DFT results

Calculations on the initial uptake of tetrakis(ethylmethylamido)hafnium with no inhibitor on bare Cu(111) versus 4H-SiC(0001), with one H on each top Si atom (precursor supplied at 10 Pa) with transition-state theory on optB88-vdW//r2SCAN+rVV10 (no better than guessing on published processes) (remark: r2SCAN+rVV10 missed its lab check on sticking probabilities; first steps on ideal surfaces, not a film's selectivity; this approach missed its lab check on selectivity; uptake on Cu(111) may be too high; uptake on H-terminated SiC may be too low) yield a log10 relative uptake rate of Cu(111) with respect to the H-terminated surface of SiC at 150 °C of 21.0, a log10 relative uptake rate of Cu(111) with respect to the H-terminated surface of SiC at 250 °C of 18.6 and a log10 relative uptake rate of Cu(111) with respect to the H-terminated surface of SiC at 350 °C of 16.7.